First-principles data

## A15 V3Ir [Pm-3n], +2.25% shear strain between [001] and [110]
GGA-PBEsol results
density of states N(E) averaged over approximately E_F ± 0.2 eV: 0.663 states/eV per atom
elastic strain energy: 2.293 meV/atom
tangential stress: 2.469 GPa

## NbYGe [P4/nmm]
HSE results
density of states N(E) averaged over approximately E_F ± 0.2 eV: 0.892 states/eV per atom

## Al₃CuRu₂ [Cmmm]
HSE results
density of states N(E) averaged over approximately E_F ± 0.2 eV: 0.212 states/eV per atom
G_H: 118.5 GPa
aggregate Young's modulus Y (VRH): 294.8 GPa
ν (Hill average): 0.243
longitudinal acoustic velocity (polycrystalline average): 6.896 km s⁻¹
S-wave velocity of the polycrystalline material: 4.018 km s⁻¹

## AuMgCu2 [P4/mmm], on the lattice of AuAgCu2
OFR2 results
density of states N(E) averaged over approximately E_F ± 0.2 eV: 0.321 states/eV per atom
average band velocity magnitude at E_F: 9.365 10⁵ m/s

## Al₂GaCuIr₂Ti₃ [Amm2]
LDA results
density of states N(E) averaged over approximately E_F ± 0.2 eV: 0.465 states/eV per atom

## L12 Al₃Mg, on the lattice of MgGa3
HISS+SOC results
density of states N(E) averaged over approximately E_F ± 0.2 eV: 0.268 states/eV per atom

## CaY2Pt3 [P4/mmm], on the lattice of CaSc2Pt3
WC results
density of states N(E) averaged over approximately E_F ± 0.2 eV: 0.432 states/eV per atom

## AlCu₂Ni [P4/mmm]
HSE results
density of states N(E) averaged over approximately E_F ± 0.2 eV: 0.321 states/eV per atom
average band velocity magnitude at E_F: 8.079 10⁵ m/s

## FeTi₄ [I4/m]
GGA-PBEsol results
density of states N(E) averaged over approximately E_F ± 0.2 eV: 1.300 states/eV per atom
G_H: 53.59 GPa
aggregate Young's modulus Y (VRH): 142.4 GPa
C11: 211.4 GPa
C12: 107.9 GPa
C13: 92.53 GPa

## Pd₂TiHf₃ [P4mm], -0.8% biaxial strain in the (001) plane
HSE12s results
density of states N(E) averaged over approximately E_F ± 0.2 eV: 0.560 states/eV per atom
elastic strain energy: 1.210 meV/atom
mean in-plane stress (negative in compression): -1.452 GPa

## Ga₃PdPt₂Mg₃ [P6̄2m]
AM05 results
remark: doubtful
density of states N(E) averaged over approximately E_F ± 0.2 eV: 0.297 states/eV per atom

## MgTiCuZn [F-43m], at 20 GPa
GGA-PBEsol results
density of states N(E) averaged over approximately E_F ± 0.2 eV: 0.470 states/eV per atom
average band velocity magnitude at E_F: 4.496 10⁵ m/s

## ZrZnSb2 [Amm2]
MS-PBEl results
density of states N(E) averaged over approximately E_F ± 0.2 eV: 0.569 states/eV per atom

## Al₂WHf₃ [P3̄m1]
SCAN results
density of states N(E) averaged over approximately E_F ± 0.2 eV: 0.244 states/eV per atom

## Sn₂TiSe₆ [C2/m], -2% biaxial strain in the (001) plane
MS1 results
density of states N(E) averaged over approximately E_F ± 0.2 eV: 0.135 states/eV per atom

## TlHgF₆ [P1̄]
BEEF-vdW results
density of states N(E) averaged over approximately E_F ± 0.2 eV: 0.637 states/eV per atom

## MgTiAu4 [Cmmm]
GGA-PBEsol results
density of states N(E) averaged over approximately E_F ± 0.2 eV: 0.378 states/eV per atom
G_H: 46.00 GPa
aggregate Young's modulus Y (VRH): 125.1 GPa
ν (Hill average): 0.359
longitudinal acoustic velocity (polycrystalline average): 3.832 km s⁻¹
S-wave velocity of the polycrystalline material: 1.795 km s⁻¹

## Rh₃HfTi₂ [P4/mmm]
vdW-DF3-opt1 results
density of states N(E) averaged over approximately E_F ± 0.2 eV: 0.953 states/eV per atom

## AlGaZn₂ [C2/m], at 16 GPa
mBEEF results
density of states N(E) averaged over approximately E_F ± 0.2 eV: 0.269 states/eV per atom
average band velocity magnitude at E_F: 14.30 10⁵ m/s

## In₂Te [R3̄m]
GGA-PBEsol results
density of states N(E) averaged over approximately E_F ± 0.2 eV: 0.366 states/eV per atom

## Au₃Nb [P4/nmm]
r²SCAN results
density of states N(E) averaged over approximately E_F ± 0.2 eV: 0.660 states/eV per atom

## Y₄AsSbBi₂ [P2/m]
r2SCAN+SOC results
density of states N(E) averaged over approximately E_F ± 0.2 eV: 0.140 states/eV per atom

## Ni2B [P-62m]
N12 results
density of states N(E) averaged over approximately E_F ± 0.2 eV: 0.581 states/eV per atom

## RhCo₂Y₂Si [C2/m]
PBEsol+SOC results
density of states N(E) averaged over approximately E_F ± 0.2 eV: 0.812 states/eV per atom